Computed values

According to r2SCAN, Cu2In2Sn (I4/mmm) has a calculated density of 8.12 g/cc, an energy relative to competing phases of 218 meV atom⁻¹, a cohesion energy of 3.00 eV/atom and a DOS at the Fermi level of 0.31 per eV per atom.